Hf2Si2O5N2 in the amorphous state, reaction Si-O + HBr → Si-Br + H-O of one molecule with one Si-O bond, a single 1.61 Å bond, picked for its low TS energy, between the attacked Si (bound to 3 O, 1 N) and the leaving O (bound to 2 Si, bond angle 176°) by transition-state theory on r2SCAN+rVV10 (remark: not checked against measurements; a learned potential made the glass; other bonds change too; may be several orders of magnitude too high; the search is unsure in glasses with a metal; the attacked bond doesn't fully break; no tunnelling or back reaction) => decadic logarithm of the rate in s⁻¹, normalised per bond, with the dissolved molecules in equilibrium with 1 bar of gas at 25 °C -14.4
amorphous In2O3, reaction In-O + NH3 → In-NH2 + H-O of one molecule with one In-O bond, at one 2.1 Å bond picked for a low transition state, with the attacked In bonded to 5 O, and the leaving O to 4 In at angles of 109°, 122° and 123° to the bond by transition-state theory on r2SCAN+rVV10 (remark: not checked against measurements; a learned potential made the glass; other bonds change too; the search is unsure in glasses with a metal; leaves out any barrier to the bond's final parting; includes a lasting rearrangement of the glass; no tunnelling or back reaction) => decadic logarithm of the rate in s⁻¹, normalised per bond, with the dissolved molecules in equilibrium with 1 bar of gas at 400 °C -1.3, decadic logarithm of the rate in s⁻¹, normalised per bond, with the dissolved molecules in equilibrium with 1 bar of gas at 900 °C 1.2